Simulation summary

At the r²SCAN level, a neutral vacant F site in GaRuF6 (R-3) (32-atom supercell, referenced to the pure elements) shows a formation energy of 4.67 eV.
According to r²SCAN, Hf2As (I4/mmm) has a lattice constant a of 3.902 Å, a lattice constant c of 14.93 Å, a density of 12.62 g/cm³, a mean distance to the nearest neighbour of 2.746 Å and a mean distance from As to its 9 nearest neighbours of 2.821 Å.
According to TM, a nanosheet of In2AlSe3 (P1) (2-layer stack) has an ionization energy of 5.76 eV.
According to WC, the (100) surface of RbLi2F3 (I4/mmm) (7.7 Å film) (remark: doubtful) has a calculated smallest direct gap of 6.607 eV.